First-principles data

clean (100) surface of silicon with p(2×2) ordering of buckled dimers, O atom (in CO; bonded to C) of reacted Mo(CO)6 (split into C5MoO5 (on Si) and CO (on Si)), adsorption density 0.85 nm⁻²
functional: HSE06 ΔSCF on r2SCAN+rVV10 geometries
remark: its lab check passed, but had no case like this; other products may be lower; less sure, as electrons probably drifted into a level that the hole pulls down
core-level O 1s binding energy (from the vacuum level of the adsorbate-free surface, calibrated to one measured line): 538.72 eV

oxygen transfer to the surface (CO₂* → CO* + O*) on tetragonal MoSi₂(112) with Si termination and an initial O adatom density of 12.1 nm⁻², supercell area of 1.24 nm²
functional: rev-vdW-DF2
remark: this method missed its lab check on clean surfaces' barriers; the layer has a lower arrangement that the search missed; the barrier may be too high, as the path starts above the reactants' lowest state; the surface itself rearranges; the layer rearranges into a higher form than its reference, and a lower one may exist; may include a further rebuilding of the surface
energy of the transition state relative to the gas-phase reactant: 0.79 eV

loss of one H atom from adsorbed HCOOH to the Rh(111) surface, leaving HCOO* and H*, at a chlorine precoverage of 6.0 atoms per nm², supercell area of 1.01 nm²
functional: rev-vdW-DF2
remark: this method missed its lab check on clean surfaces' barriers; any barrier to entering the layer is left out
energy of the transition state relative to the gas-phase reactant: -0.15 eV

single gas-phase pair of neutral Si and Pb atoms, most stable electronic state found within the spin-unrestricted approach
functional: scalar-relativistic r2SCAN
expectation value of S² (0.25 Å apart): 2.01
expectation value of S² (0.3 Å apart): 0.00
expectation value of S² (0.35 Å apart): 2.00
expectation value of S² (0.4 Å apart): 2.00
expectation value of S² (0.45 Å apart): 2.00
expectation value of S² (0.5 Å apart): 2.00

hydroxylated monoclinic HfO2(-111), with 2.3 terminal OH and 2.3 bridging OH per nm², band of the Hf-Cl stretch of Cl bonded to Hf (mixed with the skeletal bend at Hf bonded to seven O; 2 modes per cell) at the reacting site after the step O-HfCl3* + H2O → O-HfCl2(OH)* + HCl (earlier: HfCl4 binds at O-H and loses Cl as HCl), 1.3 nm² cell
functional: r2SCAN+rVV10
remark: the product may have lower forms
mean length of the stretching bonds: 2.353 Å
Cartesian force constant between the bond's two atoms (along the bond): 12.7 eV/Å²

Si-substituted Pca2₁ Hf₀.₅Zr₀.₅O₂, 9.38% of cation sites, σ = 0, single SQS configuration, Zr₁₅Hf₁₄Si₃O₆₄
functional: r2SCAN+rVV10
effective coordination number of O: 2.9
mean bond length of O: 2.054 Å

Si-O bond breaking by HF₂⁻(aq) in SiO₂ modeled as a Si(OH)₃-OSiH₃ cluster, 2 additional explicit H₂O, etchant at 1 mol L⁻¹, associative reaction path
functional: ωB97M-V/C-PCM//B3LYP-D4
remark: this method missed its lab check
Gibbs energy barrier at 25 °C (largest rise from the reactants or any minimum reached first): 40.7 kJ/mol
log10 of the Eyring rate per bond in s⁻¹ (25 °C, 1 mol/L of etchant): 5.7

bare InP(110), surface In atom (bonded to 3 P, and to Cl of the adsorbate; 0.3 Å below the adsorbate-free surface's top heavy atom) beside the adsorbed product of the step MoO2Cl2 → MoO2Cl* + Cl*, coverage 0.68 per nm²
functional: r2SCAN+rVV10
remark: the product may have lower forms
shortest bond length In-P: 2.50 Å
longest bond length In-P: 2.73 Å
bond length In-Cl (to the adsorbate): 2.38 Å

α-cristobalite SiO₂(101) surface with 4.9 single silanols/nm², etch step (*O)3SiF + HCl(g) + H2O(g) → (*O)2SiClF + *OH + H2O(g) (HCl breaking the Si-O back bond, with H2O as the proton's relay), cell area 1.63 nm²
functional: transition-state theory on RPBE//r2SCAN+rVV10
remark: r2SCAN+rVV10 missed its lab check on barriers; a lower adsorbed state, with the proton already passed, may exist; the products lie above the transition state
log10 of the rate constant of crossing the barrier in s⁻¹ (from the adsorbed state, 25 °C): -20.7
log10 of the rate constant of crossing the barrier in s⁻¹ (from the adsorbed state, 250 °C): -6.3
log10 of the rate constant of crossing the barrier in s⁻¹ (from the adsorbed state, 600 °C): 1.4

atomic Cl adsorbed on fluorinated anatase TiO2(101), with 5.2 terminal F and 5.2 bridging F per nm², 0.86/nm² coverage
functional: ωB97M-V//r2SCAN+rVV10
remark: not checked against measurements
adsorption energy (negative if bound): -0.10 eV
adsorption energy (against half a free Cl2 molecule): 1.15 eV

atomic P on the mixed Al/Rh-terminated RhAl(110) surface
functional: rev-vdW-DF2
remark: this method missed its lab check
formation energy (against PH3(g) and H2(g)): -0.88 eV

the reaction SiH3F* → SiH2F* + H* on Ir(111)
functional: r2SCAN+rVV10//rev-vdW-DF2
remark: the same calculation in rev-vdW-DF2 missed its lab check; it probably has a faster way to split; no saddle, as the path falls straight to the products; a reactant or product has no intact minimum; further bonds break past the saddle
energy of the proposed path's top relative to the gas-phase reactant: -3.07 eV

Sn on Ga's site with added F near the interface of amorphous SiO2 on amorphous InGaZnO4 (model 2), 3.9 Å into the amorphous InGaZnO4 from interface 1
functional: HSE06
remark: one site in one model; not checked against measurements
binding energy (positive if bound) relative to a free F atom (Fermi level at the VBM of amorphous InGaZnO4): 0.64 eV
binding energy (positive if bound) relative to a free F atom (Fermi level at mid-gap of amorphous InGaZnO4): 1.95 eV
binding energy (positive if bound) relative to a free F atom (Fermi level at the CBM of amorphous InGaZnO4): 3.26 eV

a-Si₃N₄ with an areal density of 4.3 per nm² for NH₂ and 4.3 per nm² for NH, reaction [C2H3O2]* + Hf(MeCp)2Me(OMe) → Me* + [C2H3O2]Hf(MeCp)2(OMe) (Hf(MeCp)2Me(OMe) = methoxo(methyl)bis(methylcyclopentadienyl)hafnium) at a full inhibitor layer of acetic acid (bound by AcOH + NH2* → C2H3O2* + NH3; 4.3 per nm²), surface cell area 1.16 nm²
functional: r2SCAN+rVV10
remark: not checked against measurements; an unconfirmed saddle; its edge-sharing tetrahedra may be unusually reactive; one patch of a glass that a learned potential made; the slab has a lower form
transition-state energy (relative to the separated reactants): 2.00 eV
activation barrier (from the adsorbed state): 2.85 eV

a single W adatom on Ta(110) with Sn in a quarter of its top layer
functional: transition-state theory on RPBE with r2SCAN+rVV10's prefactor
remark: not checked against measurements; the added element's arrangement is assumed
rate per path of hopping in the easiest direction (25 °C): 2.1e-12 s⁻¹
rate per path of hopping in the easiest direction (100 °C): 1.7e-07 s⁻¹
rate per path of hopping in the easiest direction (250 °C): 0.063 s⁻¹
rate per path of hopping in the easiest direction (400 °C): 78 s⁻¹

amorphous AlF3, reaction Al* + F* + SiI4(g) → AlI* + SiFI3(g) at a top Al atom (originally bonded to 5 F), 1.39 nm² cell
functional: r2SCAN+rVV10
remark: not checked against measurements; one site of one small amorphous model
reaction energy of the ligand's uptake: -0.06 eV

wurtzite-structure Zn₀.₆₇Mg₀.₃₃O with 8.33% cation-site occupancy by aluminum and 4.17% charge-compensating metal-site vacancies, σ = 0, single SQS configuration, Zn₂₆Mg₁₆Al₄O₄₈
functional: LDA
remark: not checked against measurements
static permittivity perpendicular to c (at fixed strain): 7.49
static permittivity along c (at fixed strain): 9.05

clean Co(0001), Ru atom (in C8H10O2Ru; bonded to 6 C, and to 2 Co of the surface) of the adsorbed product of the step Ru(dmbd)(CO)3 → Ru(dmbd)(CO)2* + CO* (dmbd = 2,3-dimethylbutadiene), adsorption density 1.19 nm⁻²
functional: RPBE ΔSCF on r2SCAN+rVV10 geometries
remark: its lab check passed, but had no case like this; its calibration, in a metal, may not carry over; the product may have lower forms; less sure for a transition metal in a compound
core-level Ru 3d5/2 binding energy (from the Fermi level, calibrated to one measured line): 280.04 eV

O interstitial in amorphous In₂O₃, at a site where it rests at charge 0 as a peroxide ion, with O bonded to In at 2.24 Å, In at 2.37 Å, In at 2.47 Å, and O bonded to In at 2.28 Å, In at 2.29 Å, In at 2.31 Å
functional: HISS
remark: a learned potential made the glass; not checked against measurements, and a related check on crystals missed; one site in one model
transition level below conduction band (0/-2): 0.82 eV
transition level above valence band (0/-2): 2.25 eV

dangling bond on an N atom bonded to two Si, near Si₃N₄/polar-Al₀.₂₅Ga₀.₇₅N interfaces, 4.8 Å into the amorphous Si3N4 from interface 2, the N face, (000-1), of Al0.25Ga0.75N against Si3N4, total charge 0, reaction: N• + H2 → N-H + H
functional: r2SCAN
remark: one path at one site in one model; not checked against measurements
energy of the initial state relative to the neutral dangling bond alone and H2 in the gas: 0.42 eV
energy of the transition state relative to the neutral dangling bond alone and H2 in the gas: 0.48 eV
energy of the final state relative to the neutral dangling bond alone and H2 in the gas: 0.08 eV
reaction energy from separated reactants to separated products: 0.02 eV

CH₃CH₂I on Ru(0001)
functional: r2SCAN+rVV10//rev-vdW-DF2
remark: the same calculation in rev-vdW-DF2 missed its lab check
adsorption energy (negative if bound): -1.64 eV
formation energy (against CH4(g), HI(g) and H2(g)): -0.26 eV

a-InZnO (In:Zn = 1:1), Zn atom (bonded to 4 O; 3.46 Å from the defect) at an O vacancy holding one H (charge +1; as H on metal; the missing O was bonded to 2 In and 1 Zn; nearest metals Zn at 1.9 Å, In at 1.9 Å, In at 2.1 Å, Zn at 3.4 Å and Zn at 3.5 Å)
functional: LAK on r2SCAN geometries
remark: such values missed their lab check; a learned potential made the glass
quadrupole coupling C_Q of ⁶⁷Zn: 24.2 MHz

aqueous cleavage of the Si-O bond of Si(CH2Cl)(OH)2-OSiH3 (a cluster model of a low-k film or a silane's monolayer) by HF with H3O⁺, reactants plus 3 explicit H2O, preformed etchant complex conc. 1 M, associative mechanism
functional: LC-ωPBE-D3(BJ)/SMD//B3LYP-D4
remark: this method missed its lab check; the vibrations don't confirm a saddle
Gibbs energy of the fourth transition state relative to the separated reactants (Si-O breaks, 25 °C): 51.6 kJ/mol

boron nitride [F4̄3m], anti-phase boundary on the (110) plane, sheared in-plane away from the ideal structure, repeat length 30 Å
functional: r2SCAN
remark: not checked against measurements
theoretical band gap narrowing: 1.309 eV
valence band edge relative to the perfect crystal's: 1.251 eV
conduction band edge relative to the perfect crystal's: -0.059 eV

a C dangling bond (backed by three Si) near the interface of Al2O3 on 4H-SiC(0001), 1.0 Å into the 4H-SiC from interface 2, the C face, (000-1), of 4H-SiC against Al2O3, total charge +1, reaction: among the atoms of C-H + H on an anion, a step that breaks C-H, O-Al and O-H and forms C-H, O-H and Al-O
functional: HISS
remark: one path at one site in one model; not checked against measurements
energy of the initial state relative to the neutral dangling bond alone, H2 in the gas and a hole at the valence edge of 4H-SiC: -3.36 eV
energy of the final state relative to the neutral dangling bond alone, H2 in the gas and a hole at the valence edge of 4H-SiC: -2.84 eV

the aqueous cleavage of the Si-O bond of Si(OH)F2-OSiH3 (a cluster model of SiO2) by HF2⁻, 1 further explicit water, etchant at 1 mol/L, associative path
functional: ωB97M-V/C-PCM//B3LYP-D4
remark: this method missed its lab check; with so few waters the separated reactants lie too high, so the etchant seems too reactive
Gibbs energy barrier at 25 °C (largest rise from the reactants or any minimum reached first): 43.9 kJ/mol
log10 of the Eyring rate per bond in s⁻¹ (25 °C, 1 mol/L of etchant): 5.1

Si DB with Si_2O backbonding near the SiO₂/Si(001) interface, 1.2 Å into the Si from interface 1, total charge 0, reaction: Si• + H2 → Si-H + H
functional: HSE06 + transition-state theory with a kT/h prefactor
remark: one path at one site in one model; the released atom ends up bonded, not free; this method missed its lab check
log10 of the zero-point-corrected forward rate per second (at 125 °C): 3.8
log10 of the zero-point-corrected forward rate per second (at 400 °C): 7.7
log10 of the zero-point-corrected reverse rate per second (at 125 °C): -0.6
log10 of the zero-point-corrected reverse rate per second (at 400 °C): 5.1

clean AlN(101̄0) surface, C atom (bonded to H and 2 C, and to Al of the surface; one of 2 alike) of intact adsorbed RuCp2, adsorption density 1.08 nm⁻²
functional: PBEsol ΔSCF on r2SCAN+rVV10 geometries
remark: its lab check passed, but had no case like this; partly dissociated, with a bond stretched by over 18%
core-level C 1s binding energy (from the vacuum level of the adsorbate-free surface, calibrated to one measured line): 289.53 eV

the reaction AlClI2* → AlClI* + I* on Al-terminated γ-TiAl(110)
functional: rev-vdW-DF2
remark: this method puts whole depositions too far uphill
reaction energy (each species adsorbed separately): 0.01 eV

SiF₂I* dissociation into SiFI* and F* on the Si-terminated C49-TiSi₂(021) surface (a < c < b)
functional: harmonic transition-state theory on optB88-vdW//rev-vdW-DF2
remark: the same calculation in rev-vdW-DF2 missed its lab check on barriers; a pose with a barely broken bond is lower
log10 of the forward rate constant in s⁻¹ (200 °C): 5.2
log10 of the forward rate constant in s⁻¹ (300 °C): 6.5
log10 of the forward rate constant in s⁻¹ (400 °C): 7.4

Pt [Fm-3m], free-standing 1.26 nm diameter [110] nanowire, 23 atoms per repeat
functional: r2SCAN on rescaled PBEsol geometries
remark: not checked against measurements
excess energy over the bulk crystal (0 K): 0.569 eV/atom
excess energy per nominal surface area (0 K): 1.88 J/m²

the reactant complex of the gas-phase abstraction Ru(PhEt)(chd) + H → Ru(cyclo[C(CHCH3)CHCHCHCHCH])(chd) + H2, doublet; PhEt: ethylbenzene, chd: 1,3-cyclohexadiene
functional: ωB97X-D3(BJ)
entropy at 298 K and 1 bar relative to the separated reactants: -97.9 J/(mol K)
Ru-H distance (additional bond between the two reactants): 1.62 Å
Ru-H Mayer bond order (additional bond between the two reactants): 0.83
total Hirshfeld charge on the first reactant's atoms: 0.10 e
net spin population on the first reactant's atoms: 0.93